Computed values

ZrSiC2 [P3m1] (P3m1 order with 12% unlike pairs) was studied in DFT (PBE) (remark: doubtful: it includes the strain energy of another functional's geometry), where its energy difference ΔE with respect to the P63mc ordered configuration equals -92.98 meV per atom.